Computed values

monoclinic HMnO<sub>10</sub>P<sub>3</sub>Rb (C2/c) | r2SCAN+U | other spins edge below the valence band top: 0.96 eV | other spins edge above the conduction band bottom: 2.61 eV
triclinic C<sub>26</sub>H<sub>36</sub>NiO<sub>4</sub>P<sub>2</sub> (P-1) | r2SCAN+rVV10 | other spins edge below the valence band top: 0.89 eV | other spins edge above the conduction band bottom: 0.01 eV
orthorhombic HgS<sub>5</sub>Sr<sub>2</sub>U (Cmc2<sub>1</sub>) | r2SCAN+rVV10 | other spins edge below the valence band top: 1.09 eV | other spins edge above the conduction band bottom: 0.46 eV
triclinic K<sub>2</sub>FeMo<sub>2</sub>O<sub>8</sub>·2H<sub>2</sub>O (P-1) | r2SCAN+U | other spins edge below the valence band top: 1.24 eV | other spins edge above the conduction band bottom: 0.00 eV
orthorhombic BrF<sub>2</sub>U (Cmcm) | r2SCAN+U | other spins edge below the valence band top: 2.50 eV | other spins edge above the conduction band bottom: 0.78 eV
HoCrO4 (I4122) | r2SCAN+U | other spins edge below the valence band top: 2.09 eV | other spins edge above the conduction band bottom: 0.65 eV
trigonal Mn<sub>3</sub>Si<sub>2</sub>Te<sub>6</sub> (P-31c) | r2SCAN+rVV10 | other spins edge below the valence band top: 0.18 eV | other spins edge above the conduction band bottom: 0.65 eV
PbMn(SeO4)2 (R32) | r2SCAN+U | other spins edge below the valence band top: 0.94 eV | other spins edge above the conduction band bottom: 0.23 eV